First-principles data

According to LAK, ScB2N3 [Fmm2] has a computed E_g (direct) of 2.782 eV.
At the PBE level, an atomically thin sheet of ZnSnO2 shows a formation enthalpy of -1.05 eV/atom.